{"compound": "Pt3Zn", "space_group": "I4/mmm, no. 139", "system": "on the lattice of Ir3Zn", "method": "PBEsol", "density of states within about 0.2 eV of the Fermi level [states/eV per atom]": 1.040, "mean Fermi velocity [10⁵ m/s]": 2.883, "Drude plasma energy (mean over directions) [eV]": 4.831, "Drude plasma energy (in the basal plane) [eV]": 4.989, "resistivity times mean free path, ρλ (mean over directions) [10⁻¹⁶ Ω m²]": 8.813, "resistivity times mean free path, ρλ (in the basal plane) [10⁻¹⁶ Ω m²]": 7.515}
{"compound": "NiCu3Ag2", "space_group": "P-3m1, no. 164", "system": "+2% uniaxial strain along [0001]", "method": "optB88-vdW", "density of states within about 0.2 eV of the Fermi level [states/eV per atom]": 0.478, "energy relative to the unstrained cell [meV/atom]": 2.655, "uniaxial stress, positive in tension [GPa]": 2.785}
{"compound": "hexagonal VB2", "method": "r²SCAN", "density of states within about 0.2 eV of the Fermi level [states/eV per atom]": 0.383, "mean Fermi velocity [10⁵ m/s]": 5.099}
{"compound": "TaCo", "space_group": "Pm-3m, no. 221", "method": "rev-vdW-DF2+SOC", "remark": "not the ground state", "density of states within about 0.2 eV of the Fermi level [states/eV per atom]": 1.103, "largest spin moment on one atom [μB]": 1.362, "largest orbital moment on one atom, in size [μB]": 0.110}
{"compound": "Pt4GaSi", "space_group": "P4/mmm, no. 123", "method": "MS-PBEl", "density of states within about 0.2 eV of the Fermi level [states/eV per atom]": 0.141}
{"compound": "Sc3ZnO", "space_group": "Pm-3m, no. 221", "method": "r²SCAN", "density of states within about 0.2 eV of the Fermi level [states/eV per atom]": 0.423, "Drude plasma energy (mean over directions) [eV]": 3.024, "resistivity times mean free path, ρλ (mean over directions) [10⁻¹⁶ Ω m²]": 19.75}
{"compound": "Hg2B", "space_group": "P-3m1", "method": "HSE06", "density of states within about 0.2 eV of the Fermi level [states/eV per atom]": 0.290}
{"compound": "Ta3In", "space_group": "P4/mmm, no. 123", "method": "r²SCAN", "density of states within about 0.2 eV of the Fermi level [states/eV per atom]": 0.528, "mean Fermi velocity [10⁵ m/s]": 4.021, "Drude plasma energy (mean over directions) [eV]": 3.913, "Drude plasma energy (along c) [eV]": 3.103, "resistivity times mean free path, ρλ (mean over directions) [10⁻¹⁶ Ω m²]": 16.55, "resistivity times mean free path, ρλ (in the basal plane) [10⁻¹⁶ Ω m²]": 14.08}
{"compound": "Ag2ZnAsS4", "space_group": "I-42m, no. 121", "system": "on the lattice of Cu2ZnAsS4", "method": "PBEsol", "density of states within about 0.2 eV of the Fermi level [states/eV per atom]": 0.274}
{"compound": "Ta3Mo4", "space_group": "R3m", "method": "LDA", "density of states within about 0.2 eV of the Fermi level [states/eV per atom]": 0.526}
{"compound": "VNiSi", "space_group": "Imma, no. 74", "method": "LDA", "density of states within about 0.2 eV of the Fermi level [states/eV per atom]": 0.813}
{"compound": "ZrCuAg", "space_group": "P4/nmm", "method": "LDA", "density of states within about 0.2 eV of the Fermi level [states/eV per atom]": 0.488}